DFT (r2SCAN) run on hexagonal Pt₂CdBi (No. 187) finished: computed VBM–CBM gap = 0.0 eV
DFT (r2SCAN) run on hexagonal AcAl₂ (No. 194) finished: computed VBM–CBM gap = 0.0 eV